Task: estimate the LDA result for neutral V_{Ga} (site 4 of 4) in Ga4Al3N7 in Cm, No. 8 (28-atom simulation cell).
Answer: total magnetization of the cell 3 μB and largest on-site spin moment 0.694 μB

Q: What does HSE06 give for Ta substituting for Zn in wurtzite ZnSe in P63mc (4.17% Ta) (remark: doubtful: the k-mesh, or the interpolation on it, may be too coarse)?
A: The largest on-site spin moment is 1.376 μB.

Task: estimate the PBEsol result for a Mn3Ge(311) slab in Pm-3m, No. 221 (4.3 Å slab) (remark: doubtful).
Answer: mean distance to the closest neighbouring atom 2.344 Å, film thickness (nucleus to nucleus) 3.459 Å and minimum interatomic distance 2.222 Å

Task: estimate the mBEEF result for LaPt3Sn in P4mm, No. 99.
Answer: DOS within ~0.4 eV of E_F 0.399 states/eV per atom

Q: What does r2SCAN+D3(BJ) give for Ge_{Mo} in 3R-MoS2 (sublattice concentration 1/16)?
A: The substitution energy is 5.31 eV.

Task: estimate the PBEsol result for RbAg2Cl3 in Immm, No. 71.
Answer: lowest optical phonon frequency at Γ (imaginary shown as negative) 25.15 cm-1

Q: What does r2SCAN give for Ti2CrCo in P4/mmm, No. 123?
A: The DOS within ~0.2 eV of E_F is 0.859 states/eV per atom and the average Fermi velocity is 2.736 10⁵ m/s.

Q: What does r2SCAN give for a free-standing 2D crystal of SrS2O6 in R3, No. 146 (3 layers thick)?
A: The E_vac − E_VBM is 8.33 eV.

Task: estimate the PET-MAD-S 1.6 (machine-learned potential) result for As_{Si} (next to 4 Ir and 1 Si) in La2Ir3RhSi4 in C222, No. 21 (sublattice concentration 1/12).
Answer: substitution energy 0.65 eV

Q: What does rMS-RPBEl give for neutral Vac_{Al} in V2AlN in R-3m, No. 166 (28-atom simulation cell)?
A: The DOS within ~0.4 eV of E_F is 0.891 states/eV per atom.

Task: estimate the HSE06 result for a LaAgOSe(100) slab in P4/nmm, No. 129 (8.2 Å slab).
Answer: surface energy 0.79 J/m²

Q: What does PBEsol give for Si substituting for Cu in Cu2SnTe3 in Cm (1 in 10)?
A: The DOS within ~0.4 eV of E_F is 0.389 states/eV per atom.

Q: What does PBEsol give for Hf2VPt in P4/mmm, No. 123?
A: The DOS within ~0.2 eV of E_F is 1.022 states/eV per atom and the average Fermi velocity is 3.581 10⁵ m/s.

Task: estimate the LDA result for Sn_{Al} in H6AlO4I in C2/c, No. 15 (sublattice concentration 1/4) (remark: doubtful: it includes the strain energy of another functional's geometry).
Answer: substitution energy 6.26 eV

Task: estimate the PBEsol result for a Sr2Ag2PBi(11-20) slab in P3m1, No. 156 (9.3 Å slab).
Answer: surface energy 0.60 J/m²

Q: What does r2SCAN+rVV10 give for L12 CrCo3 in Pm-3m, No. 221?
A: The DOS within ~0.4 eV of E_F is 1.117 states/eV per atom.